Simulation summary

Calculations on the reaction O-[C3H9Si]* + Mo(NMe2)4 → O-Mo(NMe2)3* + [C3H9Si]NMe2 (Mo(NMe2)4 = tetrakis(dimethylamido)molybdenum) at a full inhibitor layer of (dimethylamino)trimethylsilane (bound by SiMe3(NMe2) + H* → SiC3H9* + C2H7N; 2.8 per nm²) on amorphous SiO2 with 4.1 OH/nm² (1.45 nm² cell) with optB88-vdW//r2SCAN+rVV10 (remark: not checked against measurements; one patch of a glass that a learned potential made; the slab has a lower form) yield a transition-state energy (relative to the separated reactants) of 1.99 eV, an activation barrier (from the adsorbed state) of 2.76 eV and a reaction energy (from the separated reactants to the separated products) of -0.02 eV.

With transition-state theory on PBE0-D3(BJ), we obtain for the gas-phase reaction SiF3(NEt2) → SiF3(NHEt) + C2H4 (remark: not checked against measurements) a log10 of the high-pressure rate constant in s⁻¹ (200 °C) of -20.2, a log10 of the high-pressure rate constant in s⁻¹ (300 °C) of -14.3 and a log10 of the high-pressure rate constant in s⁻¹ (400 °C) of -10.1.

Calculations on the (110) antiphase boundary in SiC (carborundum) (F-43m, #216) (after sliding sideways from the ideal structure, with 2×10²⁰ free holes per cm³) with PBEsol on r2SCAN geometries (remark: not checked against measurements) yield a fault energy of 1938 mJ/m².

Calculations on the reaction H(g) + Cl* → HCl(g) (abstraction by a radical) at a surface Ge atom next to Ge on Cl-terminated Si(001)-(2×1) (2.36 nm² cell) with rev-vdW-DF2//r2SCAN+rVV10 (remark: r2SCAN+rVV10 missed its lab check on barriers) yield an activation barrier (from the adsorbed state) of 0.02 eV, a transition-state energy (relative to the separated reactants) of -0.05 eV, a reverse barrier (from the adsorbed products) of 1.28 eV and an overall barrier (largest rise from any state to a later one, desorption included) of 0.28 eV.

With RPBE//r2SCAN+rVV10, we obtain for the reaction SiH4(g) → SiH3* + H* (dissociative adsorption) at the two atoms of one dimer (bare Si and bare Si) on clean Si(001)-(2×1) under +1.5% biaxial strain (2.44 nm² cell) (remark: not checked against measurements) an adsorption energy before reaction (negative if bound) of 0.00 eV and a reaction energy (from the separated reactants to the product) of -1.70 eV.

Calculations on an isolated pair of neutral B and Ge atoms (lowest electronic state found, relative to the separate atoms) with scalar-relativistic Hartree-Fock (remark: not checked against measurements) yield an interaction energy (0.1 Å apart) of 11160.3 eV, an interaction energy (0.125 Å apart) of 7737.5 eV, an interaction energy (0.15 Å apart) of 5592.8 eV, an interaction energy (0.2 Å apart) of 3172.9 eV, an interaction energy (0.25 Å apart) of 1967.6 eV and an interaction energy (0.3 Å apart) of 1315.0 eV.

Calculations on Zn(C2H5) on W(110) with optB88-vdW//rev-vdW-DF2 (remark: the same calculation in rev-vdW-DF2 missed its lab check) yield a formation energy (against Zn(s), CH4(g) and H2(g)) of 0.67 eV.

Calculations on initially bare Cu(111), after adsorbing 4.6 N per nm² (0.66 nm² cell) with r2SCAN+rVV10 (remark: a rebuilt layer, which a real surface needn't reach; from a provisional projection) yield a mean ICOHP of the intact back bonds to Cu before the modification (surface Cu bonded to 1 N of the added atoms) of -0.85 eV and a mean ICOHP of the intact back bonds to Cu after the modification (surface Cu bonded to 1 N of the added atoms) of -0.80 eV.

With r2SCAN, we obtain for the point defect C_i in monoclinic gallium sesquioxide (charge +2, C1 symmetry, local vibrational mode: the highest of 3, mainly a stretch of O-C) (remark: its lab check passed, but had no case like this) an isotope shift of the harmonic wavenumber (¹³C in place of ¹²C at the defect's C) of -35.1 cm-1 and an isotope shift of the harmonic wavenumber (¹⁸O in place of ¹⁶O at an O 1.26 Å from the defect's C) of -30.6 cm-1.

Calculations on an O atom (bonded to 4 In; 2.29 Å from the defect) at interstitial H (charge +1; as a hydroxyl; nearest metals In at 2.5 Å, In at 2.6 Å, In at 2.6 Å, In at 2.9 Å and In at 3.1 Å) in In-Ga-Zn oxide (amorphous, 10:1:1 metal atomic ratio) with r2SCAN (remark: such values missed their lab check; a learned potential made the glass; the sign means little, as η is near 1) yield a quadrupole coupling C_Q of ¹⁷O of 1.86 MHz and a field-gradient asymmetry η of 0.95.

With HSE06-D3(BJ)//r2SCAN+rVV10, we obtain for an inhibitor layer of benzotriazole (bound by benzotriazole + OH* → C6H4N3* + H2O) on amorphous HfO2 with 6.7 OH/nm² (1.19 nm² cell) (remark: r2SCAN+rVV10 missed its lab check on layers' densities and losses; one patch of a glass that a learned potential made) a saturation coverage (until sites run out or further molecules gain over 0.5 eV less than the first) of 4.2 molecules per nm².

Calculations on an O vacancy with added 2 H near the interface of amorphous HfO2 on amorphous In3GaZn2O8 (2.9 Å into the amorphous In3GaZn2O8 from interface 1) with HSE06 (remark: one site in one model; includes a wider rearrangement of the stack; a lower structure may be missing; not checked against measurements) yield a binding energy (positive if bound) relative to 2 free H atoms (charge +2 before and after) of 5.04 eV and a binding energy (positive if bound) relative to 2 free H atoms (Fermi level at the CBM of amorphous In3GaZn2O8) of 5.04 eV.

With r2SCAN-D4//ωB97X-D3(BJ), we obtain for electron-impact dissociative attachment of BO2 gas forming BO and O⁻ (remark: not checked against measurements) a thermochemical threshold energy at 0 K of 4.30 eV.

With r2SCAN+rVV10//rev-vdW-DF2, we obtain for Ni5P4 (P63mc) (remark: not checked against measurements) a formation energy (from solid Ni and black phosphorus) of -0.52 eV per atom.

With r2SCAN+rVV10//rev-vdW-DF2, we obtain for the elementary step CH2CO* + O* → CHCO* + OH* on Co(0001) (remark: not checked against measurements) a reaction energy (each species adsorbed separately) of -0.49 eV.

With r2SCAN+rVV10, we obtain for AlMe2(OiPr) adsorbed on hydroxylated bixbyite Y2O3(111), with 3.1 bridging OH per nm² (coverage 0.52 per nm², intact) a deformation energy of the surface of 0.56 eV, a deformation energy of the adsorbate of 1.10 eV, an interaction energy of the deformed adsorbate and surface of -5.25 eV and a nonlocal dispersion term of the adsorption energy of -0.59 eV.

With r2SCAN on r2SCAN+rVV10 geometries, we obtain for the reaction Hf-N + H2O → Hf-OH + H-N of one molecule with one Hf-N bond in amorphous Hf2Si2O5N2 (at one 2.08 Å bond picked for a low transition state and for a low product, with the attacked Hf bonded to 3 N and 2 O, and the leaving N to 1 Si and 2 Hf at angles of 97° and 117° to the bond) (remark: barely checked against measurements; a learned potential made the glass; other bonds change too; probably about 0.2 eV too low, to judge by coupled cluster on molecules; the search is unsure in glasses with a metal; the attacked bond doesn't fully break) a transition-state energy (relative to the free gas and the empty glass) of -0.44 eV.

With detailed balance with unit sticking on optB88-vdW//rev-vdW-DF2, we obtain for H2 on the N/Ti-terminated (100) surface of TiN (remark: the same calculation in rev-vdW-DF2 missed its lab check on binding energies) a log10 of the desorption rate constant in s⁻¹ (200 °C) of 13.0, a log10 of the desorption rate constant in s⁻¹ (300 °C) of 13.1 and a log10 of the desorption rate constant in s⁻¹ (400 °C) of 13.1.

With harmonic transition-state theory on RPBE//rev-vdW-DF2, we obtain for the reaction TaCl3* → TaCl2* + Cl* on N-terminated ε-TaN(10-11) (remark: may be bound too weakly, as this method favours another spin) a log10 of the forward rate constant in s⁻¹ (200 °C) of 9.3, a log10 of the forward rate constant in s⁻¹ (300 °C) of 9.9, a log10 of the forward rate constant in s⁻¹ (400 °C) of 10.3, a log10 of the backward rate constant in s⁻¹ (300 °C, per site at unit coverages) of 5.0 and a log10 of the reaction probability per collision from the gas (300 °C) of 0.0.

Calculations on the Al-Sc compound Al2Sc (Fd-3m, #227) (0.2 at.% excess Sc) with r2SCAN + transition-state theory with r2SCAN vibrations (remark: this method missed its lab check on diffusion in compounds; a lower path may exist) yield a Arrhenius activation energy at 300 °C of the net-transport (not tracer) diffusivity of Al of 1.70 eV, a log10 of the net-transport (not tracer) diffusivity of Al in cm²/s at 100 °C of -25.4, a log10 of the net-transport (not tracer) diffusivity of Al in cm²/s at 300 °C of -17.4, a log10 of the net-transport (not tracer) diffusivity of Al in cm²/s at 400 °C of -15.1, a prefactor of the net-transport (not tracer) diffusivity of Al of 0.004 cm²/s and an activation volume of the net-transport (not tracer) diffusivity of Al of 0.58 atomic volumes.

With LDA, we obtain for Gd,Ge-codoped m-HfO2 (P21/c), 12.5% Gd and 6.25% Ge per cation site, compensating V_O on 3.12% of O sites (stress-free, one quasi-random Hf26Gd4Ge2O62 cell) (remark: not checked against measurements; a more distorted form of the stress-free monoclinic phase is lower; 4f levels left out) a calculated band gap (counting any defect levels) of 3.56 eV.

With ωB97M-V/SMD//B3LYP-D4, we obtain for the third intermediate in the aqueous cleavage of the Ge-O bond of GeF3-OGe(OH)3 (a cluster model of GeO2) by HCl (3 further explicit waters, etchant at 1 mol/L, its parts already together, associative path; at this point: adduct) a Ge-O Wiberg bond order (bond to the leaving group) of 0.42, an intrinsic atomic orbital charge on the central Ge of 1.69 e, an intrinsic atomic orbital charge on the leaving O of -0.79 e and a Ge-Cl Wiberg bond order (new bond) of 0.74.

Calculations on the second transition state of the Si-N bond-breaking wet-etch reaction between aqueous HF and SiF3-N(SiH3)2 (SiN_x cluster model) (3 further explicit waters, etchant at 1 mol/L, associative path; at this point: H transfer) with ωB97M-V/SMD//B3LYP-D4 yield a Si-N Wiberg bond order (bond to the leaving group) of 0.60, an intrinsic atomic orbital charge on the central Si of 2.02 e and an intrinsic atomic orbital charge on the leaving N of -1.21 e.

Calculations on tricarbonyl(trimethylenemethane)ruthenium adsorbed on β-Si3N4(0001) with 6.0 OH and 6.0 NH per nm² (1.50 nm² cell) with optB88-vdW//r2SCAN+rVV10 (remark: not checked against measurements; the slab has a lower form) yield a molecular adsorption energy (negative if bound) of -0.70 eV.